Formula; System; Theory; Remark; Result
AlCl3 adsorbate on Si(110) with a complete Si–H termination layer; molecularly adsorbed at 0.80 per nm²; HSE06-D3//r2SCAN+rVV10; not checked against measurements; adsorption energy with respect to 1/2 Al2Cl6(g) -0.09 eV
bare Cu(111) surface; ordered monolayer of the amine C6H7N (R-NH2 → RNH2*, R = phenyl); optB88-vdW on rev-vdW-DF2 geometries; "this kind of calculation missed its lab check; at one density or more, not every molecule is bonded to the surface"; surface density that minimises the energy per adsorbed molecule (3.64, 4.55 and 5.21 compared) 3.64 molecules/nm²
MgCu2-type HfMo2; -; r2SCAN + spin-orbit coupling; not checked against measurements; ρλ at constant λ 12.2 ×10⁻¹⁶ Ω m²
adsorbed MoBr2 on silicon-terminated MoSi2(10-11) (hexagonal polymorph); -; rev-vdW-DF2; "this method missed its lab check; some starts fell apart, so it may be short-lived"; ΔEf (vs. Mo(s), HBr(g), H2(g)) -2.21 eV
amorphous InGaZnO4; "O atom (bonded to 1 In, 2 Ga and 1 Zn; 3.01 Å from the defect) at interstitial H (charge +1; as a hydroxyl; nearest metals Ga at 2.4 Å, Ga at 2.7 Å, Zn at 2.7 Å, Ga at 2.8 Å and Ga at 3.2 Å)"; HSE06 on r2SCAN geometries; "such values missed their lab check; a learned potential made the glass; includes a lasting rearrangement of the glass"; ¹⁷O quadrupole coupling constant (C_Q) -2.87 MHz
a-In-Zn-O (cation ratio In:Zn = 1:3); O atom (neighbours Zn at 1.89 Å (which has 4 O), Zn at 1.90 Å (4 O), Zn at 1.93 Å (4 O)), melt-quench model no. 3, without defects, 1 eV smearing, energy calibration from the experimental ZnO peak position; r2SCAN with half a core hole; "such values missed their lab check; a learned potential made the glass"; "leading-edge position of the O K-edge XAS at σ_abs = 0.25 Mb 531.34 eV; spectral centroid Ec of the oxygen K-edge absorption in the range 528 to 548 eV 538.61 eV; energy position of peak 1 of 3 in the O K-edge X-ray absorption near-edge structure 536.2 eV; hν at the 2nd of 3 O K-edge absorption maxima 541.8 eV; O K-edge XAS peak energy E_peak (3rd of 3) 546.4 eV"
a Si dangling bond (backed by three O) near the interface of SiO2 on Si(001) (model 2); 2.6 Å into the amorphous SiO2 from interface 1, total charge 0, reaction: Si• + H2O → Si-OH + H; r²SCAN; "one path at one site in one model; only H's modes are counted; not checked against measurements"; "ΔZPE of the forward barrier for H -0.178 eV; zero-point energy of the transition state minus that of the reactant state, with deuterium -0.126 eV; ZPE(transition state) − ZPE(final state) for hydrogen 0.076 eV; zero-point correction to the reverse barrier with deuterium 0.054 eV; ZPE correction to the reaction energy (H) -0.254 eV; ΔE_ZPE (reaction, D) -0.180 eV"
dissociation of adsorbed NH2 into NH* and H* on Al-terminated RuAl(100); -; optB88-vdW//rev-vdW-DF2; not checked against measurements; ΔE of reaction with adsorbates at infinite separation 0.58 eV